First-principles data

Task: estimate the DFT-r2SCAN result for parawollastonite-type CdSiO3 (temperature: 300).
Answer: four-phonon (4ph) share of scattering among the phonons responsible for heat transport at room temperature from the Peierls–Boltzmann equation in r2SCAN 13.0 % and MFP below which phonons contribute 50% of κ_lat at room temperature (r²SCAN, BTE) 19.0 nm